Calculated properties

formula; symmetry; system; functional; remark; ¹⁸³W isotropic hyperfine coupling constant [MHz]
wurtzite AlN; P63mc; W on Al's site, charge +2, spin 1/2, about Cs symmetry, nucleus: W with 4 N at 1.90 to 1.96 Å, part of the defect and with the most spin; PBEsol on HSE06 geometries; "transition-metal guests' couplings missed their lab check; much of the isotropic part may be the PAW potential's error; the PAW potential made test molecules' isotropic parts too large; the orbital term is left out, and may be large; the isotropic part lacks core polarization"; -86.9
diamond-cubic Ge; Fd-3m; W on a lattice site (W_Ge), at the measured lattice, charge -1, spin 1/2, about D2d symmetry, nucleus: W with 4 Ge at 2.44 to 2.45 Å, part of the defect and with the most spin; PBEsol on HSE06 geometries; "transition-metal guests' couplings missed their lab check; much of the isotropic part may be the PAW potential's error; the PAW potential made test molecules' isotropic parts too large; the orbital term is left out, and may be large; the isotropic part lacks core polarization"; -16.5